Hf(N(CH3)2)Cp(NH) adsorbed on Hf/N-terminated HfN(100) by rev-vdW-DF2 -> shortest adsorbate-to-substrate Hf–N bond distance 2.21 Å, nearest-neighbour distance from adsorbate Hf to surface Hf 3.11 Å, shortest adsorbate-to-substrate N–Hf bond distance 2.09 Å, longest Hf–N bond in the adsorbed species 2.25 Å, longest C–N bond in the adsorbed species 1.48 Å, longest Hf–C bond in the adsorbed species 2.54 Å